Calculated properties

Q: What does rev-vdW-DF2 give for CH3O adsorbed on Ru(0001) precovered with 2.9 tmm per nm² (1.02 nm² cell, tmm: trimethylenemethane)?
A: The adsorbate net charge from Bader charge analysis is -0.53 e, the work function change upon adsorption, ΔΦ is -0.12 eV and the upper end of the adsorbate's harmonic vibrational spectrum is 2964 cm^-1.